DFT results

orthorhombic In5As3S3 (#25) by r²SCAN+rVV10 -> density ρ 4.83 g/cc, energy relative to the most stable decomposition products 55 meV per atom, cohesive energy of the solid 3.37 eV/atom
monoclinic Sn2Ti5 (#12) by r2SCAN -> density ρ 6.20 g/cc, energy relative to the most stable decomposition products 32 meV per atom, cohesive energy of the solid 4.61 eV/atom, electronic density of states at the Fermi level N(EF) 0.73 per eV per atom
tetragonal GaNdSi (#109) by r²SCAN+rVV10 -> density ρ 6.42 g/cc, energy relative to the most stable decomposition products -24 meV per atom, electronic density of states at the Fermi level N(EF) 0.13 per eV per atom
hexagonal Rh2CaSi (#194) by r2SCAN -> density ρ 6.82 g/cc, energy relative to the most stable decomposition products -1 meV per atom, cohesive energy of the solid 5.27 eV/atom, electronic density of states at the Fermi level N(EF) 0.48 per eV per atom
Ba2TiSi2O8 (P4bm) by r2SCAN -> density ρ 4.41 g/cc, energy relative to the most stable decomposition products -19 meV per atom, cohesive energy of the solid 6.43 eV/atom [expt.: density 4.45 g/cm³ (fresnoite, single crystal, synthetic)]
triclinic In8Mo12O48C (#1), nonmagnetic calculation by r2SCAN -> density ρ 3.80 g/cc, cohesive energy of the solid 5.30 eV/atom
tetragonal Ni2PuSi2 (#139) by r²SCAN+rVV10 -> density ρ 9.34 g/cc, energy relative to the most stable decomposition products -53 meV per atom, cohesive energy of the solid 5.37 eV/atom, electronic density of states at the Fermi level N(EF) 0.96 per eV per atom
MgCdSi2P4 (I-4) by r2SCAN -> density ρ 3.13 g/cc, energy relative to the most stable decomposition products -2 meV per atom, cohesive energy of the solid 3.62 eV/atom
hexagonal BiAgNa (#187) by r2SCAN -> density ρ 7.47 g/cc, cohesive energy of the solid 2.29 eV/atom, electronic density of states at the Fermi level N(EF) 0.19 per eV per atom
orthorhombic GdCN2F (#63) by r2SCAN -> density ρ 5.95 g/cc, energy relative to the most stable decomposition products 10 meV per atom, cohesive energy of the solid 6.24 eV/atom
tetragonal Zn4Pt2Pr (#136) by r2SCAN -> density ρ 10.81 g/cc, energy relative to the most stable decomposition products -23 meV per atom, electronic density of states at the Fermi level N(EF) 0.39 per eV per atom
tetragonal SnBe2GeP4 (#82) by r²SCAN+rVV10 -> density ρ 3.73 g/cc, energy relative to the most stable decomposition products 12 meV per atom, cohesive energy of the solid 4.00 eV/atom
trigonal Sn2Na2Ge2O7 (#147) by r2SCAN -> density ρ 4.62 g/cc, energy relative to the most stable decomposition products -7 meV per atom, cohesive energy of the solid 4.53 eV/atom
orthorhombic Mn2MoB4 (#71) by r2SCAN -> density ρ 6.92 g/cc, energy relative to the most stable decomposition products 12 meV per atom, cohesive energy of the solid 5.71 eV/atom, electronic density of states at the Fermi level N(EF) 0.32 per eV per atom
monoclinic BiCsSiS4 (#14) by r²SCAN+rVV10 -> density ρ 4.24 g/cc, energy relative to the most stable decomposition products -30 meV per atom, cohesive energy of the solid 3.87 eV/atom [expt.: density 4.225 g/cm³ (monoclinic, 153 K, from X-ray cell)]
monoclinic AlBeH5 (#4) by r2SCAN -> density ρ 1.10 g/cc, energy relative to the most stable decomposition products 13 meV per atom, cohesive energy of the solid 2.79 eV/atom
Ba4Nb2WO12 (R-3m) by r2SCAN -> density ρ 6.73 g/cc, energy relative to the most stable decomposition products 16 meV per atom, cohesive energy of the solid 6.41 eV/atom
orthorhombic Sn2SeS (#26) by optB86b-vdW -> density ρ 5.60 g/cc, energy relative to the most stable decomposition products 3 meV per atom
dolomite-type MgSnB2O6 by r2SCAN -> density ρ 4.51 g/cc, energy relative to the most stable decomposition products -22 meV per atom, cohesive energy of the solid 5.95 eV/atom
orthorhombic Sn4CaSr23O32 (#65) by r²SCANh -> density ρ 4.92 g/cc, energy relative to the most stable decomposition products 35 meV per atom
triclinic Mn3Na2O7 (#2) by r²SCAN+U -> density ρ 3.91 g/cc, energy relative to the most stable decomposition products -57 meV per atom
rhombohedral CdHgTeSe (#160) by r²SCAN+rVV10 -> density ρ 6.83 g/cc, energy relative to the most stable decomposition products 41 meV per atom, cohesive energy of the solid 2.21 eV/atom
Sr2TaO3N (Immm) by r²SCAN+rVV10 -> density ρ 6.81 g/cc, energy relative to the most stable decomposition products 45 meV per atom, cohesive energy of the solid 6.46 eV/atom
rhombohedral Er8Eu7SrTe16 (#166) by r²SCAN+rVV10 -> density ρ 7.67 g/cc, energy relative to the most stable decomposition products 6 meV per atom, electronic density of states at the Fermi level N(EF) 0.43 per eV per atom
orthorhombic Cu2LiPS4 (#31) by r2SCAN -> density ρ 3.40 g/cc, energy relative to the most stable decomposition products -7 meV per atom, cohesive energy of the solid 3.69 eV/atom
cubic Ti2Tb2O7 (#227) by HSE06 -> density ρ 6.78 g/cc, energy relative to the most stable decomposition products 11 meV per atom [expt.: density 6700 kg/m³]
La2Ir3Al (R-3m) by r2SCAN -> density ρ 12.72 g/cc, energy relative to the most stable decomposition products 13 meV per atom, cohesive energy of the solid 6.34 eV/atom, electronic density of states at the Fermi level N(EF) 0.34 per eV per atom
Zr2NiGe (P21/m) by r2SCAN -> density ρ 7.27 g/cc, energy relative to the most stable decomposition products 44 meV per atom, cohesive energy of the solid 5.68 eV/atom, electronic density of states at the Fermi level N(EF) 0.79 per eV per atom
monoclinic Au8As7O32P (#5) by r2SCAN -> density ρ 6.00 g/cc, energy relative to the most stable decomposition products 1 meV per atom, cohesive energy of the solid 3.79 eV/atom
triclinic CrPm16Se7O48 (#2) by r2SCAN -> density ρ 6.56 g/cc, energy relative to the most stable decomposition products 70 meV per atom
hexagonal Cd3PrP3 (#194) by r²SCAN+rVV10 -> density ρ 5.69 g/cc, energy relative to the most stable decomposition products -22 meV per atom
NdGaO3 (Pnma) by HSE06 -> density ρ 7.53 g/cc, energy relative to the most stable decomposition products 21 meV per atom [expt.: density 7.57 g/cm³ (orthorhombic, single crystal)]